DFT results

SevenNet-0 (machine-learned potential) gives Ti7Nb3Si6 (space group P-62m, no. 189) an elastic stiffness coefficient c44 of 40.25 GPa and a Poisson's ratio (Hill) of 0.337. When HfC (phase not stated) is measured, the mean surface energy is 1.825 J/m² (1773 K, multiphase equilibrium). PET-OMAD-S (machine-learned potential) predicts that a (001)-oriented rock-salt hafnium monocarbide surface (space group Fm-3m, no. 225) (7.0 Å thick) has a specific surface energy of 1.92 J m-2.